At the r²SCAN+rVV10 level, a C atom (in C2H6N; bonded to 3 H and N; one of 4 alike) of reacted Sn(NMe2)4 (split into C4H12N2Sn (on Mo) and 2 × C2H6N (on Mo)) on bare Mo(110) (coverage 0.89 per nm²) (remark: other products may be lower) shows a bond length d(C-H) of 1.10 Å, a bond length d(C-N) of 1.47 Å and a height along the surface normal, measured from the adsorbate-free slab's topmost heavy atom of 2.8 Å.

According to r²SCAN ΔSCF on r²SCAN+rVV10 geometries, an O atom (in C5MoO5; bonded to C; one of 5 alike) of reacted Mo(CO)6 (split into C5MoO5 (on Ni and Si) and CO (on Ni)) on bare Pnma-NiSi(010) (shortest cell edge along b) (adsorbate coverage of 0.89 per nm²) (remark: its lab check passed, but had no case like this; the thin slab distorts; the surface is metastable, as it has a lower form; other products may be lower; a charge-transfer final state, so the main line may lie higher) has a BE(O 1s) relative to the Fermi edge with single-line experimental calibration of 532.79 eV.

According to a mean-field microkinetic model on optB88-vdW//rev-vdW-DF2 (worse than guessing on published processes), thermal ALD of Ir on Ir(111) from Ir(EtCp)(CO)2, then chd (doses: 10 Pa for 2 s then 100 Pa for 10 s, with 5 s purges, chd: 1,3-cyclohexadiene) (remark: this model missed its lab check; the precursor already loosens a ligand as it lands; the model has no sink for the precursor's carbon, so any that stays limits growth; self-limited growth, with solid C favoured; growth that counts as self-limited may still rise with the dose) has a net Ir GPC at 400 °C of 22 atoms/nm².

According to HSE06 on r²SCAN geometries, a Ga atom (neighbours O at 1.84, 1.85, 1.89 and 1.89 Å; nearest metal Zn at 2.76 Å; 3.62 Å from the defect) at interstitial H (charge 0; as H on metal; nearest metals Zn at 1.8 Å, Zn at 1.9 Å, Zn at 3.0 Å, Ga at 3.2 Å and Zn at 3.3 Å) in amorphous gallium zinc oxide with an atomic Ga:Zn ratio of 1:1 (remark: a learned potential made the glass; the structure isn't a minimum in HSE06; this form is never the stable one in HSE06) has a s contribution to the local spin moment in the PAW sphere of -0.001 electrons, a p-electron spin moment of the atom within its PAW sphere of -0.001 electrons and an on-site d spin population (PAW sphere) of 0.002 electrons.